Calculated properties

[r2SCAN ΔSCF on r2SCAN+rVV10 geometries] pristine (010) facet of β-phase Ga2O3, surface Ga atom (bonded to 4 O; 1.8 Å below the adsorbate-free surface's top heavy atom) beside reacted Si2Cl6 (split into Cl4Si2 (on O) and 2 × Cl (on Ga)), adsorbed at a surface density of 0.73 × 10¹⁴ per cm² (remark: its lab check passed, but had no case like this; the surface is metastable, as it has a lower form; its calibration, in a metal, may not carry over; other products may be lower): core-level Ga 2p3/2 binding energy (from the vacuum level of the adsorbate-free surface, calibrated to one measured line) = 1123.98 eV
[PBEsol ΔSCF on r2SCAN+rVV10 geometries] amorphous InGaZnO4 with a surface OH density of 6.9 nm⁻², surface Ga atom (bonded to 3 O, and to N of the adsorbate; 1.1 Å below the adsorbate-free surface's top heavy atom) beside intact adsorbed SiH2(NHtBu)2, adsorbed at a surface density of 0.43 × 10¹⁴ per cm² (remark: its lab check passed, but had no case like this; one small patch, and a learned potential made the glass; the surface is metastable, as it has a lower form; its calibration, in a metal, may not carry over; a bond of the surface opens): core-level Ga 2p3/2 binding energy (from the vacuum level of the adsorbate-free surface, calibrated to one measured line) = 1122.06 eV
[HSE06 ΔSCF on r2SCAN+rVV10 geometries] clean (10-10)-oriented GaN surface, surface Ga atom (bonded to 3 N, and to F of the adsorbate; 0.1 Å above the adsorbate-free surface's top heavy atom) beside reacted NF3 (split into N2 (with N from the slab, on Ga) and 3 × F (on Ga)), adsorbed at a surface density of 1.01 × 10¹⁴ per cm² (remark: its lab check passed, but had no case like this; its calibration, in a metal, may not carry over; other products may be lower): core-level Ga 2p3/2 binding energy (from the vacuum level of the adsorbate-free surface, calibrated to one measured line) = 1121.28 eV